DFT results

a free-standing (100) film of 8 cation layers cut from tetragonal (P42/nmc) Hf0.5Zr0.5O2, indexed on a 3.6 × 3.6 × 5.2 Å cell, Hf and Zr in alternate planes, with 5 H2O taken up on each face per 37 Å² cell / PBEsol on r2SCAN+rVV10 geometries (remark: not checked against measurements; it may have no barrier to the lower form; only metastable) / energy with respect to the bulk monoclinic (P21/c) phase and isolated H2O at 0 K -157.7 meV per cation
unsupported (101) nanosheet comprising 8 cationic layers of m-ZrO2 (P21/c), double-sided H2O adsorption, 2 per side per 42 Å² cell / LDA on r2SCAN+rVV10 geometries (remark: not checked against measurements) / energy with respect to the bulk monoclinic (P21/c) phase and isolated H2O at 0 K 72.8 meV per cation
nonpolar o-phase (Pbcn) HfO2 (010) film with 6 layers of metal ions and vacuum on both sides, Miller indices referred to a 4.9 × 5.7 × 5.2 Å cell, 1 H2O adsorbed per 25 Å² surface cell on each side / LDA on r2SCAN+rVV10 geometries (remark: not checked against measurements; it may have no barrier to the lower form; only metastable) / energy with respect to the bulk monoclinic (P21/c) phase and isolated H2O at 0 K 313.6 meV per cation